DFT results

Compound, Space group, Functional, Remark, Result
Y3CoNi2, P4/mmm, DFT (r2SCAN), -, formation enthalpy -0.24 eV atom⁻¹
Mo2Ca3Si4O14, No. 15, r2SCAN+U, -, effective hole mass along the crystallographic c axis 2.7 m₀
zinc hexafluorosilicate, No. 163, DFT (r2SCAN), -, Bader partial charge averaged over Zn sites 1.59 e; Bader partial charge averaged over Si sites 3.42 e; Bader partial charge averaged over F sites -0.84 e
EuRu2Ge2, I4/mmm, DFT (r2SCAN), -, "resistivity × MFP, worst axis 20.1 ×10⁻¹⁶ Ω m²; current spin polarization -6 %"
InMn2O5, No. 55, r2SCAN+U, -, average electron effective mass 1.90 m₀
VBiTlCl6, No. 163, r2SCAN+U+rVV10, -, ΔE to next VB (same spin) 0.00 eV
Y4SbAsTe2, No. 10, r2SCAN+rVV10, -, Te 5p PDOS at E_F (states/eV/Te atom) 0.085
Cu3Ni, No. 221, DFT (r2SCAN), -, per-atom electron population of the occupied Ni(3d) states 9.0; Ni 3d-band center vs. E_F (occupied states) -1.24 eV; per-atom electron population of the occupied Cu(3d) states 9.8; Cu 3d-band center vs. E_F (occupied states) -2.87 eV
Al3Ru4Ge, No. 47, DFT (r2SCAN), -, density of states at the Fermi energy 0.67 per eV per atom
CsNaHfF6, P-31c, DFT (r2SCAN), -, Hf–F nearest-neighbor distance 2.01 Å; Na–F nearest-neighbor distance 2.30 Å; Cs–F nearest-neighbor distance 3.02 Å
MoNbTa, No. 107, DFT (r2SCAN), "metallic, and in good metals electrons carry most of the heat", bulk/shear modulus ratio 3.86; compressional wave velocity 4.89 km s⁻¹; transverse sound velocity 2.15 km s⁻¹; Debye sound velocity v_D 2.42 km s⁻¹; Debye temp. 280 K; κ_min 0.77 W/(m K)
Ag2ZrMg, No. 225, DFT (r2SCAN), -, volume per atom 18.9 Å^3/atom